Calculated properties

diamond (C), Na_C defect, energetically preferred configuration in each charge state by DD-r2SCAN (remark: the spin is unsure) => transition level above valence band (+1/0) 1.75 eV, pressure coefficient of the transition level's height above the valence band (+1/0) -1 meV/GPa, pressure coefficient of the transition level's depth below the conduction band (+1/0) 6 meV/GPa
zinc blende BN, Zr_B defect by DD-RSH-CAM (remark: not converged with the cell's size; less sure for a partly filled d or f shell; this method missed its lab check) => transition level above valence band (+1/0) 5.16 eV, transition level below conduction band (+1/0) 1.38 eV
4H-SiC (No. 186), (Fᵢ + N_C) complex, energetically preferred configuration in each charge state by DFT-HSE06 (remark: the pair may not be bound; its two charges lie on unlike sites or axes; not checked against measurements) => transition level above valence band (+2/0) 0.41 eV, pressure coefficient of the transition level's height above the valence band (+2/0) -4 meV/GPa, pressure coefficient of the transition level's depth below the conduction band (+2/0) 6 meV/GPa
monoclinic ZrO₂, Moᵢ defect by r2SCAN with HSE06 band edges (remark: a lower state may be missing; less sure for a partly filled d or f shell; an unsure finite-size correction; the host's gap may be too narrow) => transition level above valence band (+3/+2) 2.76 eV, transition level below conduction band (+3/+2) 2.45 eV
Ti/arsenene (adatom on a free-standing β-phase monolayer) by DFT-HSE06 (remark: such values missed their lab check) => transition level above valence band (0/-1) 2.00 eV, transition level below conduction band (0/-1) 0.27 eV, transition level relative to the vacuum level (0/-1) -3.86 eV
wurtzite InN (No. 186), Siᵢ defect by DD-RSH-CAM + a hydrogenic model with r2SCAN's band mass (remark: an unsure finite-size correction; a lower state may be missing; this method missed its lab check) => transition level above valence band (+1/0) 0.68 eV, transition level below conduction band (+1/0) 0.00 eV
monoclinic HfO₂ (No. 14), As_O defect, O site type: 3 × Hf at mean 2.08 Å, spin polarization 1 μB at q = 0 and 0 μB at q = -1 by DFT-HSE06 (remark: one charge is never the lowest (negative U)) => transition level above valence band (0/-1) 3.47 eV, transition level below conduction band (0/-1) 2.25 eV
hexagonal La₂O₃, Zn_La defect, total magnetic moment 1 μB for q = -2 and 0 μB for q = -3 by DFT-r2SCAN (remark: one charge is never the lowest (negative U); this method missed its lab check) => transition level above valence band (-2/-3) 3.64 eV, transition level below conduction band (-2/-3) 0.58 eV
Se on Sn's site in free-standing monolayer SnSe (puckered) by dielectric-dependent range-separated hybrid r2SCAN (remark: depends on the cell's size; the same atoms are lower as another defect; one charge is never the lowest in HSE06 (negative U); such values missed their lab check) => transition level above valence band (0/-1) 0.92 eV, transition level below conduction band (0/-1) 1.27 eV, transition level relative to the vacuum level (0/-1) -4.16 eV
Au substitutional at the S site of freestanding single-layer 2H-WS₂ by r2SCAN+rVV10 (remark: such values missed their lab check) => transition level above valence band (+1/0) 0.82 eV, transition level below conduction band (+1/0) 1.15 eV, transition level relative to the vacuum level (+1/0) -5.13 eV, transition level above valence band (0/-1) 1.87 eV, transition level below conduction band (0/-1) 0.10 eV, transition level relative to the vacuum level (0/-1) -4.08 eV
Cu₂O (No. 224), Naᵢ defect by G₀W₀@r2SCAN + r2SCAN relaxation energies (remark: a lower state may be missing; spin-orbit coupling matters here, and is left out; the carriers probably lie mostly on the host's atoms; not converged with the cell's size; not checked against measurements) => transition level above valence band (+1/0) 1.28 eV
ordered Hf₀.₅Zr₀.₅O₂ (No. 65), Alᵢ defect by r2SCAN with HSE06 band edges + a polaron self-interaction correction (remark: a lower state may be missing; the host's gap may be too narrow; the carriers probably lie mostly on the host's atoms) => transition level above valence band (+3/+2) 4.45 eV, transition level below conduction band (+3/+2) 0.85 eV
ordered In₀.₂₅Al₀.₇₅P (No. 215), Ag_Al defect, alloy with ordered site occupancies by DFT-HSE06 (remark: less sure for a partly filled d or f shell; the host's gap may be too narrow) => transition level above valence band (+1/0) 0.15 eV, transition level below conduction band (+1/0) 2.25 eV, transition level above valence band (0/-1) 0.77 eV, transition level below conduction band (0/-1) 1.64 eV, transition level above valence band (-1/-2) 1.22 eV, transition level below conduction band (-1/-2) 1.18 eV
α-quartz SiO₂ (No. 154), P_O defect, total magnetic moment 2 μB for q = +1 and 1 μB for q = 0 by DFT-HSE06 (remark: the spin is unsure) => transition level above valence band (+1/0) 2.25 eV, transition level below conduction band (+1/0) 5.58 eV
Bi on Sn's site in free-standing monolayer 1T-SnSe2 by r2SCAN+rVV10 (remark: such values missed their lab check) => transition level above valence band (+2/+1) -0.74 eV, transition level below conduction band (+2/+1) 1.85 eV, transition level relative to the vacuum level (+2/+1) -7.08 eV, transition level above valence band (+1/0) 0.01 eV, transition level below conduction band (+1/0) 1.10 eV, transition level relative to the vacuum level (+1/0) -6.33 eV
cubic ZnTe, Ru_Zn defect by G₀W₀@r2SCAN + r2SCAN+rVV10 relaxation energies (remark: spin-orbit coupling matters here, and is left out; less sure for a partly filled d or f shell; a charge may not be stable; not converged with the cell's size; not checked against measurements) => transition level above valence band (+2/+1) 0.38 eV
β-Si₃N₄ (No. 176), P_N defect, N site type: 3 × Si at mean 1.74 Å, spin polarization 0 μB at q = 0 and 1 μB at q = -1 by DFT-r2SCAN (remark: one charge is never the lowest (negative U); this method missed its lab check) => transition level above valence band (0/-1) 4.60 eV, transition level below conduction band (0/-1) 0.39 eV
nitrogen substituting for oxygen in amorphous indium gallium oxide with In:Ga = 2:1, O site with d(O–Ga) = 1.85 Å and d(O–In) = 2.07, 2.11 Å in the defect-free cell by DFT-HSE06 (remark: a learned potential made the glass; not checked against measurements, and a related check on crystals missed; one site in one model; may include the glass's own relaxation) => transition level above valence band (+1/-1) 1.66 eV
ordered Sc₀.₁₂₅Al₀.₈₇₅N (No. 8), C_N defect, at the 4b lattice site of an ordered alloy, surrounded by 3 aluminum and 1 scandium atoms averaging 1.91 Å from the site by G₀W₀@r2SCAN + r2SCAN relaxation energies (remark: an unsure finite-size correction; the host's gap may be too narrow; not converged with the cell's size; not checked against measurements) => transition level above valence band (+4/+3) 0.55 eV
an extra Cu atom in amorphous ZrO2, mean over cells' lowest sites by r2SCAN+rVV10 on r2SCAN geometries (remark: not checked against measurements; a learned potential made the glass) => transition level above valence band (+2/+1) 1.75 eV
interstitially incorporated Cu in amorphous Ge₂As₃Se₅, ground-state site in each structural model, averaged over models by HSE06 on r2SCAN geometries (remark: not checked against measurements; a learned potential made the glass; the guest binds to a flaw of the glass in some cells) => transition level above valence band (+1/-1) 1.12 eV
zinc blende GaAs (No. 216), v_As defect, energetically preferred configuration in each charge state by DD-r2SCAN => transition level above valence band (+1/-1) 0.76 eV, pressure coefficient of the transition level's height above the valence band (+1/-1) -56 meV/GPa, pressure coefficient of the transition level's depth below the conduction band (+1/-1) 170 meV/GPa
Ga_i (within the layer) in free-standing single-layer GaS by dielectric-dependent range-separated hybrid r2SCAN (remark: the same atoms are lower as another defect; such values missed their lab check) => transition level above valence band (+1/0) 2.17 eV, transition level below conduction band (+1/0) 2.12 eV, transition level relative to the vacuum level (+1/0) -5.16 eV, transition level above valence band (0/-1) 2.83 eV, transition level below conduction band (0/-1) 1.46 eV, transition level relative to the vacuum level (0/-1) -4.50 eV
c-Si, Moᵢ defect, energetically preferred configuration in each charge state by DD-r2SCAN => transition level above valence band (+1/0) 0.26 eV, pressure coefficient of the transition level's height above the valence band (+1/0) -14 meV/GPa, pressure coefficient of the transition level's depth below the conduction band (+1/0) -3 meV/GPa [expt.: Si (Fd-3m): defect level above the valence band = 0.28 eV (single crystal, for Mo, single donor, interstitial Mo, average of several groups' results)]
wurtzite GaN, Mn_Ga defect by DFT-HSE06 (remark: less sure for a partly filled d or f shell; the host's gap may be too narrow; this method missed its lab check) => transition level above valence band (+2/+1) 0.46 eV, transition level below conduction band (+2/+1) 2.75 eV, transition level above valence band (+1/0) 0.88 eV, transition level below conduction band (+1/0) 2.33 eV, transition level above valence band (0/-1) 1.59 eV, transition level below conduction band (0/-1) 1.62 eV [expt.: GaN (P63mc): defect level above the valence band = 1.8 eV (for Mn, acceptor ionization energy), defect level below the conduction band = 1.9 eV (film, for Mn, acceptor, optical threshold, approximate, optical absorption)]
ordered Ga₀.₁₂₅Al₀.₈₇₅N (No. 8), Niᵢ defect, alloy with ordered site occupancies by DFT-HSE06 (remark: a lower state may be missing; less sure for a partly filled d or f shell; the host's gap may be too narrow; this method missed its lab check) => transition level above valence band (+2/+1) 1.82 eV, transition level below conduction band (+2/+1) 3.41 eV, transition level above valence band (+1/0) 2.89 eV, transition level below conduction band (+1/0) 2.34 eV
ferroelectric LiTaO3 (R3c), Zr on Ta's site by r2SCAN with HSE06 band edges + a polaron self-interaction correction (remark: less sure for a partly filled d or f shell; the host's gap is unsure; this method missed its lab check) => transition level above valence band (+3/0) 0.94 eV, transition level below conduction band (+3/0) 4.49 eV, transition level above valence band (0/-1) 1.04 eV, transition level below conduction band (0/-1) 4.40 eV
an extra Cu atom in organosilicate glass (SiCOH) with one methyl group to each Si, mean over cells' lowest sites by DFT-r2SCAN (remark: not checked against measurements; the glass is a bond-switching model) => transition level above valence band (+1/-1) 3.76 eV
Zr substituting for W adjacent to V_Se in free-standing monolayer 2H-WSe₂ by rev-vdW-DF2 (remark: such values missed their lab check) => transition level above valence band (+1/0) -0.28 eV, transition level below conduction band (+1/0) 1.88 eV, transition level relative to the vacuum level (+1/0) -5.59 eV, transition level above valence band (0/-1) 0.48 eV, transition level below conduction band (0/-1) 1.12 eV, transition level relative to the vacuum level (0/-1) -4.84 eV
vacancy of Te beside a vacancy of Te across the layer in free-standing monolayer 2H-MoTe2 by DFT-HSE06 (remark: such values missed their lab check) => transition level above valence band (0/-1) 1.18 eV, transition level below conduction band (0/-1) 0.39 eV, transition level relative to the vacuum level (0/-1) -4.04 eV
B-Ta₂O₅, Y_Ta defect by DFT-HSE06 (remark: a charge may not be stable; the host's gap is unsure) => transition level above valence band (0/-1) 1.16 eV, transition level below conduction band (0/-1) 3.60 eV, transition level above valence band (-1/-2) 1.18 eV, transition level below conduction band (-1/-2) 3.58 eV
sinoite (Si₂ON₂), Si-site vanadium by DFT-HSE06 (remark: less sure for a partly filled d or f shell; the host's gap may be too narrow; this method missed its lab check) => transition level above valence band (+1/0) 1.62 eV, transition level below conduction band (+1/0) 4.98 eV, transition level above valence band (0/-1) 3.30 eV, transition level below conduction band (0/-1) 3.29 eV